First-principles data

| Formula | Space group | Case | Theory | Remark | Result | experiment |
|---|---|---|---|---|---|---|
| MoWSeTe3 | Pmm2 | - | PBE | - | me* 0.58 m0 | - |
| Sr3P4 (010) surface | Fdd2, no. 43 | 12.9 Å film | r2SCAN | - | calculated VBM–CBM gap 1.13 eV | - |
| 2H-Si0.5Ge0.5 (10-10) surface | - | 10.1 Å film, hydrogen-capped | HSE06@PBE | - | calculated Eg^dir 1.461 eV | - |
| Ga2Se2S | P1, no. 1 | - | PBE | - | a 6.631 Å; cell length b 6.724 Å; c 6.749 Å | - |
| ZrOS | P3m1, no. 156 | sheet, 1 layer | LDA | doubtful | IP 5.09 eV | - |
| corundum-type In2O3 (0001) surface | R-3c, no. 167 | 7.3 Å film | rVV10 | - | conduction band minimum below the vacuum level 5.14 eV | In2O3 (Ia-3): electron affinity = 4.5 eV |
| Zn6STe5 | P1, no. 1 | - | r2SCAN | - | volume per atom 26.9 Å³ per atom | - |
| RbKPtCl6 | F-43m, no. 216 | - | PBE | - | me* 0.68 m0 | - |
| In3GaPSb3 | Amm2, no. 38 | - | PBEsol | - | electronic DOS in a window of about ±0.4 eV centered on the Fermi energy 0.131 states/eV per atom; mixing energy relative to Ga4PSb3 and In4PSb3 in the Amm2 structure 42.48 meV/atom | - |
| BN | P-6m2 | neutral N vacancy (site 1 of 2), 36-atom cell | r2SCAN+rVV10 | - | net spin magnetisation per cell 1 Bohr magnetons; largest single-site spin moment (m_max) 0.103 Bohr magnetons | - |
| MnFe3 (010) surface | Cmmm, no. 65 | 5.9 Å film | PW91 | doubtful | electronic DOS in a window of about ±0.2 eV centered on the Fermi energy 1.245 states/eV per atom; spin polarization near the Fermi level -10.82 %; largest single-site spin moment (m_max) 2.436 Bohr magnetons | - |
| RuCoSi2 | - | (001) film, about 9 Å thick | PBEsol | - | a 4.560 Å; cell length b 4.561 Å; average distance from each atom to its closest neighbor 2.325 Å; distance between the outermost atomic planes 7.569 Å | - |
| Mg2VBr6 | P-31m | Se substituting for Br, 16.7% Se | HSE06 | doubtful | calculated largest energy gap near the Fermi level 1.653 eV | - |
| Ga2Al4PAs5 | Cm, no. 8 | As(Al)[0] (site 4 of 4), 36-atom cell, from the pure elements | r2SCAN | doubtful: it includes the strain energy of another functional's geometry | E_f 2.78 eV | - |
| ordered Hf0.75Ti0.25N | Pm-3m, no. 221 | C(N) (next to 4 Hf and 2 Ti), 1 in 16 | optB88-vdW | doubtful: it includes the strain energy of another functional's geometry | substitutional energy 1.42 eV | - |
| stibnite (Sb2S3) | - | sheet, 1 layer | r2SCAN+rVV10 | - | calculated Eg^dir 1.703 eV | bulk Sb2S3 (Pnma): smallest direct gap = 1.72 eV (single crystal, optical absorption) |
| Ga8Se7S | Cm | - | PBE+D3(BJ) | - | a 32.29 Å; cell length b 3.750 Å; c 6.494 Å | - |
| CsK3I2Br2 | I4/mmm | - | PBE | - | bulk elastic modulus 11 GPa | - |
| In3Ga2PAs4 | Cm | neutral In vacancy (next to 3 As and 1 P), 30-atom cell | SCAN | - | largest single-site spin moment (m_max) 0.142 Bohr magnetons | - |
| WReO6 | P4/mmm, no. 123 | V(Re)[0], 32-atom cell | r2SCAN | doubtful | electronic DOS in a window of about ±0.4 eV centered on the Fermi energy 0.439 states/eV per atom | - |
| TiCoCuAl (110) surface | P4mm, no. 99 | 4.0 Å film | RPBE | - | electronic DOS in a window of about ±0.2 eV centered on the Fermi energy 0.888 states/eV per atom | - |
| Ni2AuSn | Fm-3m, no. 225 | - | SevenNet-0 (machine-learned potential) | without LO-TO splitting | highest Γ-point phonon frequency 162 cm^-1 | - |
| Ta2Hf2CN3 | P-6m2, no. 187 | W(Hf), 1 in 8 | r2SCAN | - | a 3.137 Å; c 10.63 Å; average bond length at the dopant site (6 nearest neighbors) 2.279 Å; relative change in mean atomic volume -0.699 % | - |
| Rh2Sn | Pnma | Ga substituting for Sn, 1 in 8 | PBEsol | - | substitutional energy -0.15 eV | - |
| In2CO | P-6m2 | - | PBEsol | - | a 3.861 Å; c 4.723 Å; density 7.017 g/cm3; average distance from each atom to its closest neighbor 2.229 Å; min. internuclear distance 2.229 Å | - |
| Sb2AsPO8 | - | sheet | MACE-MPA-0 (machine-learned potential) | - | E_mix (reference: SbAsO4 and SbPO4 sheets of the same type) 3.911 meV/atom | - |
| Pt3TeSe5 | Cm, no. 8 | - | optB88-vdW | - | electronic DOS in a window of about ±0.4 eV centered on the Fermi energy 0.281 states/eV per atom | - |
| ZrWC2 (11-20) surface | P-6m2, no. 187 | 9.1 Å film | PET-OMAD-S (machine-learned potential) | - | γ_surf 2.66 J/m² | - |
| In2SiS | R3m | neutral S vacancy, 28-atom cell | r2SCAN | - | electronic DOS in a window of about ±0.4 eV centered on the Fermi energy 0.266 states/eV per atom | - |
| LaIrSi3 (100) surface | I4mm, no. 107 | 4.3 Å film | PBE | doubtful: it includes the strain energy of another functional's geometry | γ_surf 1.30 J/m² | - |
| Pb2TiSnO6 | Pmm2 | neutral O vacancy (site 4 of 5), 30-atom cell, from the pure elements | PBE | - | E_f 2.94 eV | - |
| PdNiGeSi | Pmn21 | (100) surface, 10.3 Å film | PBE | - | vacuum work function 4.57 eV | - |